We ran r²SCAN-D4//ωB97X-D3(BJ) on the gas-phase dissociative electron attachment e⁻ + SbEtCl2 → SbEtCl⁻ + Cl (remark: not checked against measurements) and found that its thermochemical threshold at 0 K is 2.15 eV. When Si:ZrO2, tetragonal P42/nmc, 6.25% cation-site substitution, dopants ordered into adjacent cation planes in turn perpendicular to the polar-phase b axis (unstrained Zr30Si2O64 supercell) is calculated with HSE (remark: not checked against measurements), the mean high-frequency relative permittivity is 4.66.